{"formula": "bixbyite gadolinium oxide", "xc": "HSEsol", "net magnetic moment μ [μB/atom]": 0.0}